Compound & Space group & Method & Result \\
\hline
orthorhombic KYMnSe3 & Cmcm & r2SCAN+rVV10 & E(VB) − E(VB−1) in the spin channel of the valence-band maximum 0.00 eV \\
Y3Mg3Rh2Ga & P-62m & r²SCAN & number of 4p electrons per gallium atom in filled states 3.4; centre of gravity of the occupied Ga 4p states with respect to the Fermi energy -2.16 eV \\
monoclinic CaPd2F8 & C2/m & r²SCAN & elastic constant C44 16.9 GPa; elastic constant C55 12.5 GPa; elastic constant C66 13.2 GPa; elastic constant C15 -19.0 GPa; elastic constant C25 6.7 GPa; elastic constant C35 -8.0 GPa \\
FrTi2Cl7 & P21/m & r2SCAN+U+rVV10 & largest spin magnetic moment in an atom-centered sphere 0.79 μ_B; energy of the lowest competing magnetic order relative to the lowest altermagnetic order -5.2 meV per magnetic atom \\
pyroxene NaMnGe2O6 & - & r2SCAN+U & net magnetic moment μ 0.4 μ_B/atom \\
rhombohedral MnCo2NiGa4 & R-3m & r²SCAN & bulk modulus B 158 GPa \\
monoclinic Mg5Ni3 & C2/c & r²SCAN & interband ε2 at 3 eV 12; interband ε2 at 5 eV 3.4 \\
tetragonal CmTe2O5Br & I4/mmm & r2SCAN+rVV10 & density-of-states mass of conduction electrons 1.6 m0; effective density of states for electrons at room temperature 5.3e+19 cm^-3; ΔE to next CB (same spin) 0.26 eV; mh* 1.6 m0; density of states effective mass of holes 7.7 m0; effective density of states in the valence band at room temperature 5.4e+20 cm^-3 \\
cubic HfTiMo4 & F-43m & r²SCAN & small-sphere absorption in water over the 400–700 nm range 8.6 μm²/μm³; small-sphere absorption in water over the 700–1350 nm range 2.6 μm²/μm³ \\
orthorhombic Ba2Sr6Mg & Immm & r²SCAN & E_form 0.1 eV atom⁻¹ \\
rhombohedral AgNi2AsO6 & R3 & HSE & maximum absolute local magnetic moment on Ni (atomic-sphere integration) 1.71 μ_B; maximum absolute local magnetic moment on Ag (atomic-sphere integration) 0.67 μ_B; maximum absolute local magnetic moment on O (atomic-sphere integration) 0.26 μ_B \\
cubic BaTaF7 & Pa-3 & HSE & calculated bandgap 8.1 eV \\